| Crystal | System | Method | Remark | Result |
|---|---|---|---|---|
| Si(110), with one H on each top Si atom, after replacing 7.2 H per nm² by Br | 1.25 nm² cell | r2SCAN+rVV10 | a rebuilt layer, which a real surface needn't reach | mean Bader charge before the modification (surface Si bonded to 1 Br of the added atoms) 0.67 e; mean Bader charge after the modification (surface Si bonded to 1 Br of the added atoms) 0.63 e; mean length of the intact back bonds to Si before the modification (surface Si bonded to 1 Br of the added atoms) 2.345 Å; mean length of the intact back bonds to Si after the modification (surface Si bonded to 1 Br of the added atoms) 2.355 Å |
| hydroxylated monoclinic HfO2(001), with 7.6 bridging OH per nm², after adsorbing 1.9 HF per nm² | 1.05 nm² cell | r2SCAN+rVV10 | - | mean Bader charge before the modification (surface O bonded to 1 H of the added atoms) -1.28 e; mean Bader charge after the modification (surface O bonded to 1 H of the added atoms) -1.28 e; mean length of the intact back bonds to Hf before the modification (surface O bonded to 1 H of the added atoms) 1.985 Å; mean length of the intact back bonds to Hf after the modification (surface O bonded to 1 H of the added atoms) 2.148 Å |
| amorphous InGaZnO₄ slab with 3.4 H adatoms per nm² on its originally bare surface | surface area of 1.16 nm² per cell | r2SCAN+rVV10 | a rebuilt layer, which a real surface needn't reach; one patch of a glass that a learned potential made | mean Bader charge before the modification (surface Ga bonded to 1 H of the added atoms) 1.89 e; mean Bader charge after the modification (surface Ga bonded to 1 H of the added atoms) 1.65 e; mean length of the intact back bonds to O before the modification (surface Ga bonded to 1 H of the added atoms) 1.881 Å; mean length of the intact back bonds to O after the modification (surface Ga bonded to 1 H of the added atoms) 1.883 Å |